First-principles data

1. rearranged form of fluorinated monoclinic HfO2(-111), with F, then modified (O replaced by 2 F: 4.6 per nm²), recoil ejection of HfF4 from the surface, kick along the outward normal to the group HfF4 as a whole with ligands that it shared with its neighbours, which has 2 Hf-F and 2 F-Hf bonds to the surface and whose Hf lies 1.26 Å below the highest atom, 1.31 nm² cell at 0 K, one trajectory after a recoil of 4.253 eV: r²SCAN molecular dynamics (remark: may be off, as the trajectory didn't conserve energy well) kinetic energy of the HfF4 along the normal (at 32.04 fs) 2.80 eV, kinetic energy of the HfF4 along the normal (at 71.04 fs) 1.73 eV, kinetic energy of the HfF4 along the normal (at 119.04 fs) 1.04 eV, kinetic energy of the HfF4 along the normal (at 185.04 fs) 0.67 eV, kinetic energy of the HfF4 along the normal (at 263.04 fs) 0.40 eV, kinetic energy of the HfF4 along the normal (at 359.03 fs) 0.29 eV